DFT results

europium iridium palladium silicide Eu2IrPd3Si4 (C222) by PBE+U → maximum local spin moment 6.680 μ_B
titanium tantalum selenide TiTaSe4 (P-3m1) by rev-vdW-DF2 → density 6.971 g/cm^3, mean nearest-neighbour (NN) spacing 2.580 Å, length of lattice vector a 3.495 Å, c-axis lattice parameter 12.27 Å, mean bond length between the Se site and its 3 nearest neighbours 2.580 Å
In2PSb (R3m), (11-20) biaxial strain, ε = -0.8% by PET-OMAD-S (machine-learned potential) → E_strain 1.079 meV per atom, average of the two in-plane principal stresses (tension taken as positive) -0.745 GPa
TaWSe2Te2 (P3m1), at 8 GPa by LDA (VWN) → N(E) within ~0.2 eV of EF 0.610 states/eV per atom